PBEsol run on ideal fcc Cu crystal, uniaxially strained normal to (22-1) at 0 K, clamped laterally, no shear deformation, smallest cell, slip suppressed by construction (remark: not checked against measurements) finished: ideal strength in tension, taken as the highest normal stress = 24.2 GPa
RPBE run on molybdenum in Im-3m, cubic, ordered Re-for-Mo substitution (1 per 16 Mo sites), Mo15Re cell in Pm-3m, no net charge, uniaxial-stress tension in [100], other stress components zero (remark: not checked against measurements; earlier instabilities weren't tested) finished: ideal strength in tension (first peak of the true stress vs. strain curve) = 26.2 GPa, engineering strain at the peak of the tensile stress–strain curve = 12.5 %, relative change in ideal tensile strength (ITS) compared with the undoped material = -4.4 %
RPBE run on ruthenium monosilicide in Pm-3m, cubic, tensile axis ∥ [210], all other σij = 0 (remark: the same calculation in r2SCAN missed its lab check; in r2SCAN an instability sets in before the peak) finished: ideal strength in tension (first peak of the true stress vs. strain curve) = 25.4 GPa
r2SCAN run on tungsten carbide in P-6m2, hexagonal, WC-type phase, stretched in the [2-1-13] direction under uniaxial stress conditions (remark: this method missed its lab check; in r2SCAN an instability sets in before the peak) finished: ideal strength in tension (first peak of the true stress vs. strain curve) = 60.3 GPa, ideal strength normalized by Young's modulus = 0.082